Computed values

compound	system	functional	remark	result
baddeleyite-type HfO2	complex formed by aluminum incorporated on the hafnium sublattice and tungsten incorporated on the hafnium sublattice (Al_Hf–W_Hf), most stable geometry for each charge state	HSE	not checked against measurements	lowest principal value of the elastic dipole tensor for q = +1, EF = E_VBM (positive = expansive) -19.3 eV; middle eigenvalue of the elastic dipole tensor, charge state +1, EF at the valence band maximum (positive for lattice expansion) -16.4 eV; largest principal elastic dipole component, q = +1, Fermi level referenced to and set at the VBM (positive sign for lattice dilation) -5.8 eV
2H-AlN	complex formed by sulfur incorporated on the nitrogen sublattice and silicon incorporated on the aluminum sublattice (S_N–Si_Al), most stable geometry for each charge state	r²SCAN	the pair may not be bound; not checked against measurements	lowest principal value of the elastic dipole tensor for q = +2, EF = E_VBM (positive = expansive) 6.0 eV; middle eigenvalue of the elastic dipole tensor, charge state +2, EF at the valence band maximum (positive for lattice expansion) 8.0 eV; largest principal elastic dipole component, q = +2, Fermi level referenced to and set at the VBM (positive sign for lattice dilation) 23.6 eV